crystal, symmetry, system, lab value, functional, remark, result
In6Se5S, -, "nanosheet, uniaxial strain ε_xx = -2%, x ∥ shortest lattice vector", -, r2SCAN meta-GGA, -, in-plane strain perpendicular to the loading direction 0.568 %
hexagonal AcCl3, "P6_3/m, hexagonal", lattice fixed to that of AcBr3, -, HSE06 hybrid DFT, -, calculated minimum direct band gap 6.487 eV
D023 Pd3Tl, -, ε_biax = +1% in the (110) plane, -, MS2, -, elastic strain energy 1.955 meV per atom; ⟨σ_∥⟩ (tension positive) 2.010 GPa
monoclinic Ga2S3, Cc, -, band gap = 3.2 eV, revTPSS, -, calculated minimum direct band gap 2.110 eV
hexagonal Mn2CoNiGe2, "P-6m2, hexagonal", -, -, rev-vdW-DF2, -, average DOS within approximately ±0.2 eV of the Fermi level 0.779 states/eV per atom; degree of spin polarisation around E_F -18.04 %; maximum local spin moment 2.608 μ_B
tetragonal MgSn2ZnO4, "P4/nmm, tetragonal", under an applied pressure of 2 GPa, -, MACE-MPA-0+D3(BJ) (machine-learned potential), -, volume 14 A^3/atom
monoclinic Sc2GeHfO7, "Cm, monoclinic", -, -, revTPSS, doubtful, orientationally averaged effective hole mass (harmonic average) 3.798 m_e
monoclinic Li5TiP3, "C2/c, monoclinic", -, -, DFT-LDA, doubtful: it includes the strain energy of another functional's geometry, ΔH_f -0.8 eV/atom
hexagonal Sn2SeTe3, "P-6m2, hexagonal", -, -, rev-vdW-DF2, -, ΔH_f -0.1 eV/atom
Ir3Co5, Fmm2, -, -, SevenNet-0 (machine-learned potential), -, ΔH_f 0.1 eV/atom
rhombohedral Cd2SeTe, "R3m, rhombohedral", ε_biax = -3% in the (0001) plane, -, Stillinger-Weber (force field), without LO-TO splitting, ω_max(Γ) 250 1/cm
MoSeTe, P63mc, -, -, PBE+D3(BJ), -, ΔH_f -0.5 eV/atom
monoclinic PbSO3, "P2_1/m, monoclinic", -1% axial strain in the [001] direction, -, DFT (PBEsol), -, elastic strain energy 0.336 meV per atom; uniaxial stress σ (positive in tension) -0.625 GPa
orthorhombic ScPb2TaO6, "Pmm2, orthorhombic", ε_biax = -1% in the (001) plane, -, DFT (PBEsol), -, longest Pb–X distance (X = first-shell neighbor) 2.647 angstrom; strain along the (001) plane normal 0.857 %
monoclinic Zn2GeSiN4, "P2_1, monoclinic", +2.25% shear deformation between [001] and [010], -, r2SCAN meta-GGA, doubtful, orientationally averaged effective hole mass (harmonic average) 0.811 m_e
orthorhombic HfPtSi2, "Pmn2_1, orthorhombic", ε_biax = -3.6% in the (001) plane, -, PET-OMAD-S (machine-learned potential), -, volume 15 A^3/atom